Computed values

Task: estimate the r2SCAN+U result for monoclinic O8SnW2 in C2/c.
Answer: calculated density 7.34 g/cc and decomposition energy ΔEd (compound minus competing phases) 45 meV/atom

Q: What does r2SCAN+U give for Nb2V4O9 in P-1?
A: The average volume per atom is 11.0 Å^3/atom.

Q: What does HSE06 give for orthorhombic Ga12N14O2Zn5 in Pnnm?
A: The calculated smallest direct band-gap energy Eg,dir is 1.94 eV.

Task: estimate the r²SCAN result for Li2CaN in P3m1.
Answer: E_form -0.50 eV/atom